Computed values

crystal & space group & system & method & remark & ΔE$_{f}$ [eV per atom] \\
\hline
InAlScYN$_{4}$ & Pm, #6 & superlattice with 2/2 periodicity & SCAN & doubtful: it includes the strain energy of another functional's geometry & -1.26 \\
InSbSe$_{2}$Te & - & nanosheet & PBE+D3(BJ) & - & -0.27 \\
Nb3Sb & Pm-3n & - & PET-OMAD-S (machine-learned potential) & - & -0.33 \\
GaAlLa$_{2}$O$_{6}$ & P4/mmm, #123 & superlattice with 1/1 periodicity & SevenNet-l3i5 (machine-learned potential) & - & -2.96 \\
tin monophosphide (SnP) & P$\bar{3}$m1, #164 & - & DFT-PBE & - & -0.01 \\
Li2SrTa2O7 & I4/mmm & - & DFT (LDA) & - & -3.17 \\
indium monoselenide (InSe) & - & nanosheet & PBE+D3(BJ) & - & -0.41 \\
Ga$_{4}$P$_{3}$N & Amm2, #38 & - & PBE+D3(BJ) & doubtful: it includes the strain energy of another functional's geometry & -0.29 \\
BaSrZrTiO6 & Pmm2 & 2 + 2 superlattice & DFT (r2SCAN) & - & -3.49 \\
HfTiB2 & Pmc21 & - & PET-MAD-S 1.6 (machine-learned potential) & - & -0.88 \\
Ni$_{2}$Pd$_{2}$Pt$_{2}$CoMn & Pmmm, #47 & superlattice with 1/1 periodicity & DFT (r2SCAN) & doubtful: it includes the strain energy of another functional's geometry & -0.22 \\
PtNiPd$_{2}$Ge$_{4}$ & Pm, #6 & superlattice with 1/1 periodicity & DFT (r2SCAN) & doubtful: it includes the strain energy of another functional's geometry & -0.40 \\